Simulation summary

Crystal & Space group & System & Theory & Seebeck coefficient (1e+18 cm⁻³ doping, 600 K) [uV/K] & Seebeck coefficient (1e+19 cm⁻³ doping, 600 K) [uV/K] & Seebeck coefficient (1e+20 cm⁻³ doping, 600 K) [uV/K] & Seebeck coefficient (1e+21 cm⁻³ doping, 600 K) [uV/K] \\
\hline
LuAlO3 (LuAP) & Imma, #74 & hole transport & r2SCAN with spin–orbit coupling & 768 & 570 & 372 & 182 \\